monoclinic hafnia in No. 14, point defect Na_Hf, charge -2, spin 1/2, about C1 symmetry, nucleus: Hf with 7 O at 2.04 to 2.26 Å, 4.01 Å from the atom with the most spin / HSE06 (remark: this charge is never the stable one; the isotropic part lacks core polarization) / ¹⁷⁷Hf HFC principal value A_ii (lowest in magnitude) 7.67 MHz / principal component of A(¹⁷⁷Hf) with the second-largest magnitude 7.79 MHz / hafnium-177 hyperfine interaction tensor eigenvalue farthest from zero 16.7 MHz